HSE run on Bi1 In1 S2 (space group R-3m, rhombohedral) (remark: doubtful: it includes the strain energy of another functional's geometry) finished: formation energy = -0.44 eV/atom